First-principles data

At the HSE06, as a correction to r²SCAN+rVV10 level, the (111) face of half-Heusler TiPtSn (remark: from the mean of two faces 0.5 eV apart) shows an ionization energy I from DFT-HSE06 of 4.39 eV and a HSE06 electron affinity of 3.08 eV. At the r²SCAN+rVV10 level, the (010) face of TaMo (#65) shows a WF of 4.9 eV.